Computed values

Task: estimate the PBEsol result for Mo2NbRu2Cu (space group P4mm).
Answer: energy of formation 0.09 eV per atom

Task: estimate the r2SCAN result for rhombohedral LiInGe₂O₆ (space group R3).
Answer: density 6.177 g/cm³, mean distance to the nearest neighbour 1.905 Å, lattice constant a 5.083 Å, lattice constant c 13.08 Å and mean distance from the Li site to its 3 nearest neighbours 2.067 Å

Q: What does PBEsol give for trigonal BeCd₂S₃ (space group P3m1)?
A: The theoretical band gap is 1.42 eV.

Q: What does r²SCAN+D3(BJ)-ATM give for rhombohedral Sc₂In₂Y₃N₇ (space group R3m)?
A: The volume is 13.0 Å³ per atom.

Q: What does rigid-ion Morse (force field) give for monoclinic monocalcium aluminate (CaAl₂O₄) (space group P2₁/m) (under biaxial strain of +1.6% in the (001) plane, other dimensions fixed) (remark: without LO-TO splitting)?
A: The top optical phonon is 816 cm⁻¹.

Q: What does r²SCAN+D3(BJ) give for orthorhombic nitrogen (N) (space group Immm) (1.5 GPa)?
A: The lattice constant a is 3.287 Å, the lattice constant b is 4.374 Å, the density is 1.431 g/cm³, the mean distance to the nearest neighbour is 1.106 Å, the shortest distance from N to its first shell of neighbours is 1.106 Å and the longest distance from N to its first shell of neighbours is 1.106 Å.
Experiment gives N2 (solid) at ambient pressure a density of 1 g/cm³ (25 K, solid nitrogen, rounded value).

Task: estimate the TASK result for hexagonal HfSiC₂ (space group P6₃mc).
Answer: mean electron mass 0.34 electron masses

Q: What does HSE06+D3(BJ) give for 1T-hafnium disulphide (space group P3̄m1) (ε_[112̄0] = -3%, uniaxial)?
A: The theoretical smallest direct gap is 2.639 eV.

Task: estimate the LDA result for cubic barium telluride (BaTe) (space group Pm3̄m) (under biaxial strain of -1.5% in the (001) plane).
Answer: theoretical band gap 0.62 eV

Q: What does PET-MAD-S 1.6 (machine-learned potential) give for hexagonal SrIn₅ (space group P6/mmm) (+3.38% shear deformation between [112̄0] and [0001])?
A: The energy relative to the unstrained cell is 1.810 meV/atom and the shear stress is 0.604 GPa.

Task: estimate the DD-r²SCANH result for LuGeNO2 (space group Imma).
Answer: theoretical smallest direct gap 3.475 eV

Task: estimate the vdW-DF2 result for V4SeS7 (space group R3m).
Answer: density of states within about 0.4 eV of the Fermi level 0.607 states/eV per atom, spin polarisation near the Fermi level 67.74 %, largest spin moment on one atom 1.137 μB and energy of mixing from VSe2 and VS2 in the R-3m structure -6.118 meV/atom